Calculated properties

Calculations on Ga4P2AsSb (Cm) with GFN1-xTB (tight binding) yield a bulk modulus B0 of 62 GPa.

Calculations on W₃Ta₅ (Cmm2, no. 35) with EAM (force field) yield a bulk modulus B0 of 230 GPa.